DFT results

At the DFT (PBEsol) level, tetragonal ordered Mg0.5Hg0.5S (P-4m2) (remark: doubtful) shows a relative permittivity ε_r (electronic contribution, averaged over directions) of 6.443, a Tr(κ_L)/3 at 300 K of 3.066 W/m-K, a κ_L perpendicular to c at 300 K of 3.625 W/m-K, a lattice thermal conductivity in the c direction at 300 K of 1.947 W/m-K, a mean κ_lat of the monoisotopic crystal at T = 300 K of 3.104 W/m-K and a directionally averaged long-wavelength refractive index of 2.538.

At the WC level, cubic ordered GaP0.75As0.25 (P-43m) (on the lattice of Ga4P3Sb) shows a theoretical electronic band gap of 0.8 eV. When GaP0.75As0.25 (alloy, F-43m) is measured, the band gap is 2.12 eV (300 K, indirect, single-crystal epitaxial film, optical measurement).

At the hybrid DFT (HSE06) level, Al5P3As2 (R3m) (-1.2% biaxial strain in the (0001) plane) shows a theoretical minimum direct band gap of 3.085 eV.

At the hybrid DFT (HSE06) level, rhombohedral Cr3MoRu2 (R-3m) shows a density of states within about 0.4 eV of the Fermi energy of 0.603 states/eV per atom, a G_H of 126.5 GPa, a VRH Young's modulus of 331.8 GPa, a maximum zone-centre vibrational frequency of the computational cell of 400.5 cm^-1, an energy of mixing ΔE_mix (reference states: Cr2Ru and Mo2Ru, both in space group Fd-3m) of 13.75 meV per atom and a VRH Poisson's ratio of 0.312.

According to SCAN0, CsAuZrF6 (C2) has a theoretical minimum direct band gap of 4.551 eV.

At the optB88-vdW level, In3AlN2As2 (R3m) shows a theoretical electronic band gap of 0.0 eV.

At the mBJ level, tetragonal CuAgCdSnS4 (I-4) shows a m_e* of 0.19 m_e.

At the DFT (PBEsol) level, tetragonal Cs2MgSiTe4 (I-42m) (remark: without LO-TO splitting) shows a highest-frequency Γ mode without LO–TO splitting of 345 cm^-1.

According to SevenNet-0 (machine-learned potential), rhombohedral LiMn2IO6 (R3) has a cell volume per atom of 12 Å³ per atom.

At the DFT (PBEsol) level, trigonal Ba3FeBi2O9 (P-3m1) (at 3 GPa) shows a net spin moment of 0.2 Bohr magnetons per atom.

At the vdW-DF-cx level, monoclinic SrPb2O2I2 (C2/m) (remark: without LO-TO splitting) shows a highest-frequency Γ mode without LO–TO splitting of 407 cm^-1.

At the rVV10 level, monoclinic ZrS3 (P21/m) (+2% uniaxial strain along [100]) shows a lowest zone-center optical phonon frequency (negative if imaginary) of 75.34 cm^-1.